Relaxed structures from a DFT study of the recoil ejection of H from the surface of a rearranged form of amorphous HfO2 with F, then modified (added HF: 0.8 per nm²)

They can include metastable forms, forms that only their symmetry keeps from distorting, and reference structures, such as a clean host or a free molecule. Many lattices were held, and may come from another functional. Learned potentials proposed many of the starting structures, and made any amorphous part.

A slab (9 F, 7 H, 28 Hf and 55 O atoms), relaxed in r2SCAN with the first 49 atoms held:
99
Lattice="11.0452 0 0 -0.3012 10.8186 0 0 0 26.7" pbc="T T F"
H 3.936 6.808 2
O 4.147 7.473 2.655
H 0.503 1.544 3.021
H 2.618 3.776 3.006
O 1.034 0.885 3.479
O 1.971 3.436 3.627
H 6.892 8.544 3.691
O 1.544 9.102 3.869
O 9.528 8.735 4.065
Hf 3.057 7.979 4.209
H 4.377 10.627 4.22
O 2.018 6.307 4.3
O 4.565 9.685 4.311
O 6.901 8.257 4.61
Hf -0.088 9.996 4.559
O 10.165 4.413 4.75
Hf 2.333 1.742 4.914
O 4.261 1.958 4.916
Hf 1.026 4.792 4.981
H 6.879 6.044 4.958
O 9.872 0.572 5.287
O 6.962 5.309 5.578
O 7.571 2.533 5.751
Hf 8.725 8.243 5.782
O 1.72 0.124 5.932
Hf 5.617 9.168 6.042
O 1.548 3.061 6.13
Hf 8.717 4.309 6.109
O 3.958 7.954 6.117
Hf 5.618 2.347 6.356
O 9.403 6.454 6.389
O 10.53 9.066 6.431
O 5.564 0.263 6.567
Hf 8.797 1.012 6.78
O 7.66 9.826 6.836
O 0.983 5.385 6.872
O 5.046 4.194 6.951
O 6.887 7.56 6.973
O 9.74 2.813 7.215
Hf 6.206 5.764 7.69
O 1.466 8.172 7.661
Hf 0.733 10.249 7.7
Hf -0.152 6.857 7.828
Hf 0.517 3.438 7.92
O 7.726 4.499 7.956
O 4.279 2.079 8.061
O 6.846 1.814 8.203
Hf 3.387 7.977 8.179
O 5.192 9.052 8.168
O 10.037 0.154 8.229
O 1.01 1.483 8.347
O 4.202 6.121 8.353
Hf 5.157 0.306 8.606
O 10.322 5.047 8.618
O 2.813 10.215 8.582
O 9.339 8.112 8.732
Hf 7.335 8.738 8.74
Hf 4.12 3.982 8.889
O 2.148 3.97 9.115
O 6.725 6.906 9.4
O 6.662 10.527 9.443
Hf 7.531 3.066 9.541
O 5.934 4.495 9.711
O 0.485 9.859 9.846
Hf 10.835 1.038 10.002
O 0.293 6.949 9.961
O 8.9 1.673 10.142
O -0.006 3.152 10.202
O 2.895 8.064 10.156
O 4.523 0.189 10.545
Hf 10.218 5.174 10.592
Hf 9.88 8.537 10.704
Hf 2.348 10.276 10.719
O 7.865 8.94 10.776
O 3.943 2.923 10.865
O 8.389 4.355 10.862
O 1.652 1.284 11.035
O 6.599 1.952 10.994
Hf 7.911 0.172 11.108
Hf 1.899 3.436 11.089
O 3.184 5.345 11.119
Hf 7.071 5.926 11.055
O 8.953 6.696 11.255
Hf 1.876 6.91 11.448
O 9.615 10.538 11.389
O 0.757 5.085 11.765
Hf 4.932 1.588 11.971
H 5.083 7.569 12.065
O 5.48 6.697 12.182
F 2.156 8.958 12.248
F 0.036 7.882 12.254
F 6.227 4.52 12.393
F 6.535 0.125 12.653
F 3.491 0.41 12.741
Hf 4.264 4.975 12.886
F 2.577 3.701 13.059
F 2.866 6.578 13.231
F 4.841 2.921 13.493
F 4.56 5.383 14.705
